Q: What does PBE+D3(BJ) give for a nanosheet of gamma-GaSe (space group #160) (1 layer)?
A: The formation energy is -0.51 eV/atom.